DFT results

Experimentally, KMgF3 (Pm-3m) has a static permittivity of 5.98.
Q: What does HSE06+D3 give for cubic perovskite potassium magnesium fluoride?
A: The static dielectric constant is 6.1.